Calculated properties

Calculations on an isolated B adatom on Al(110) with RPBE (remark: not checked against measurements) yield an E$_{ad}$, free-atom reference (negative for exothermic adsorption) of -5.167 eV.